Calculated properties

## Ru (P63/mmc), adsorbed atomic H on the (0001) surface, unreconstructed, with the A step (close-packed, with a square microfacet), on the vicinal (01-19) surface with terraces 10.5 Å wide on average, between A and B steps in turn, one H per 8.1 Å of step, with H in the terrace's middle, in an fcc hollow, bonded to 3 Ru of the terrace
DFT (PBEsol) results
Δz above the unrelaxed top layer of the terrace: 1.03 Å
shortest hydrogen-ruthenium distance: 1.89 Å